{"compound": "hexagonal Hf2PtP2", "space_group": "P6_3/mmc", "method": "r2SCAN", "plasma frequency [eV]": 2.82, "rms Fermi velocity [×10⁵ m/s]": 4.98, "resistivity times mean free path [×10⁻¹⁶ Ω m²]": 36.0, "lowest plasma frequency [eV]": 2.70, "highest plasma frequency [eV]": 2.87, "resistivity times mean free path along best axis [×10⁻¹⁶ Ω m²]": 34.2}
{"compound": "RbCON4H", "space_group": "P-1", "method": "r2SCAN shifted to the HSE06 gap", "refractive index at 589 nm (at 18° from c)": 1.44, "refractive index at 589 nm (at 36° from a)": 1.72, "refractive index at 589 nm (at 39° from b)": 1.75}
{"compound": "orthorhombic K7AuH5", "space_group": "Cmcm", "method": "r2SCAN+rVV10", "mean Bader basin volume (K) [Å³]": 25.1, "mean Bader basin volume (Au) [Å³]": 54.8, "mean Bader basin volume (H) [Å³]": 21.3}
{"compound": "orthorhombic Cs3InSb2", "space_group": "Ibam", "method": "r2SCAN+rVV10", "electrons per atom (filled shells, Cs 5p)": 6.0, "band centre from the valence band top (filled shells, Cs 5p) [eV]": -9.69, "electrons per atom (filled shells, In 5s)": 1.2, "band centre from the valence band top (filled shells, In 5s) [eV]": -5.14, "electrons per atom (filled shells, In 5p)": 1.9, "electrons per atom (filled shells, Sb 5s)": 1.7}
{"compound": "NbCrB3", "space_group": "Cmcm", "method": "r2SCAN", "nearest neighbours (B–B) [Å]": 1.77, "nearest neighbours (Cr–B) [Å]": 2.20, "nearest neighbours (Nb–B) [Å]": 2.40}
{"compound": "orthorhombic BaAg2AsSe4", "space_group": "I222", "method": "r2SCAN+rVV10", "permittivity at 633 nm (ε1)": 7.3, "permittivity at 633 nm (ε2)": 9.3}
{"compound": "Cs2NaMnF6", "space_group": "C2/m", "method": "HSE06", "calculated least direct gap [eV]": 3.48}
{"compound": "BaPtSn2", "space_group": "Cmcm", "method": "r2SCAN", "remark": "metallic, and in good metals electrons carry most of the heat", "bulk over shear modulus": 2.73, "longitudinal sound speed [km/s]": 3.19, "transverse sound speed [km/s]": 1.58, "mean sound speed [km/s]": 1.77, "Debye temperature [K]": 175, "minimum lattice thermal conductivity [W/(m K)]": 0.39}